InBi3Se6 (space group P3m1)
functional: r²SCAN+rVV10
ρ: 6.90 g/cm3
cohesive energy Ec: 3.13 eV/atom

InMg2CuSe4 (space group I-4)
functional: r²SCAN+rVV10
ρ: 4.48 g/cm3
cohesive energy Ec: 3.63 eV/atom

AlFe (space group Imma)
functional: revTPSS
ρ: 5.58 g/cm3
density of states at the Fermi energy: 0.49 per eV per atom
observed: AlFe (Pm-3m): density 5.56 g/cm³

Zr3InN5 (space group P6_3/mmc)
functional: r2SCAN meta-GGA
ρ: 6.80 g/cm3
energy relative to competing phases: 263 meV per atom
cohesive energy Ec: 5.99 eV/atom

CoTiB4 (space group Cmmm)
functional: r2SCAN meta-GGA
ρ: 5.17 g/cm3
energy relative to competing phases: 127 meV per atom
cohesive energy Ec: 6.22 eV/atom
density of states at the Fermi energy: 0.44 per eV per atom

MoNbBa2O6 (space group Fm-3m)
functional: r²SCAN+U
ρ: 6.67 g/cm3

Fe2Ga (space group P63/mmc)
functional: r2SCAN meta-GGA
ρ: 7.97 g/cm3
energy relative to competing phases: 92 meV per atom
cohesive energy Ec: 4.09 eV/atom
density of states at the Fermi energy: 0.63 per eV per atom

Mn2Ge (space group P63/mmc)
functional: r2SCAN meta-GGA
ρ: 7.01 g/cm3
energy relative to competing phases: 29 meV per atom
cohesive energy Ec: 3.60 eV/atom
density of states at the Fermi energy: 0.41 per eV per atom